DFT results

1. orthorhombic Cu3PSe2S2 in Pmn2_1, orthorhombic: DD-r2SCANH with spin-orbit coupling computed band gap 1.44 eV
2. tetragonal Sc3InS6 in I4_1/amd, tetragonal: HSE06 computed band gap 1.86 eV
3. monoclinic Li2SnS3 in C2/c, monoclinic: HSE06 computed band gap 2.30 eV [observed: band gap 2.38 eV (monoclinic)]
4. příbramite (CuSbSe2) in Pnma: HSE06 computed band gap 1.21 eV [observed: band gap 1.09 eV (approximate value)]
5. orthorhombic dicalcium silicate in Imma, orthorhombic: HSE06 computed band gap 5.60 eV
6. orthorhombic Mg3TeSe2 in Immm, orthorhombic: r2SCAN+rVV10 computed band gap 1.43 eV
7. Bi4Te5S in Cm: HSE06 (remark: without spin-orbit coupling) computed band gap 0.86 eV
8. Hf7TiO16 in P1: r2SCANh computed band gap 4.43 eV
9. tetragonal Ag3CuIn4Te8 in P-4, tetragonal: HSE06 computed band gap 0.99 eV
10. orthorhombic HfV2O6 in Pbcn, orthorhombic: HSE06 computed band gap 2.17 eV
11. monoclinic FeSi3 in P2_1/m, monoclinic: r2SCAN computed band gap 0.00 eV
12. Ag2ZnSiTe4 in I-42m: HSE06 computed band gap 0.96 eV